First-principles data

- amorphous indium gallium zinc oxide with an atomic ratio of In:Ga:Zn = 5:1:6, O atom (neighbours Zn at 1.93 Å (which has 3 O), Zn at 2.03 Å (4 O), In at 2.06 Å (4 O), Zn at 2.15 Å (4 O); 2.59 Å from the defect) at interstitial H (charge -1; as H on metal; nearest metals Zn at 1.7 Å, Zn at 1.7 Å, Zn at 1.8 Å, In at 2.9 Å and Zn at 3.3 Å): HSE06 ΔSCF on r²SCAN geometries (remark: not checked against measurements; a learned potential made the glass; usually not the lowest form at this charge; includes a lasting rearrangement of the glass; without the cell's charged background, about 0.2 eV higher per unit of positive charge) ΔEB(O 1s) with respect to the pristine-film O average 0.23 eV
- the gas-phase dissociative ionization e⁻ + C2HCl3 → CCl2CCl⁺ + H + 2 e⁻, parent molecule: trichloroethylene: r²SCAN-D4//ωB97X-D3(BJ) thermochemical threshold Eth(0 K) 13.23 eV
- gas-phase reaction NbH(OEt)4 → Nb(OEt)3 + EtOH: r²SCAN-D4//PBE0-D3(BJ) (remark: not checked against measurements) ΔH_298K for the reaction 248.4 kJ mol⁻¹
- cubic Al (space group Fm-3m, No. 225), W_Al-N_i pair, cell with 108 lattice sites, defect–defect distance 3.50 Å, 2 bridging host atoms, N 4-fold coordinated to Al: r2SCAN relaxation volume change ΔV_rel on pairing 1.1 Å³, maximum host-atom displacement 0.19 Å, net Bader charge of tungsten -3.96 e, d_min(W-Al) 2.72 Å, W off-site displacement 0.09 Å, net Bader charge of nitrogen -2.46 e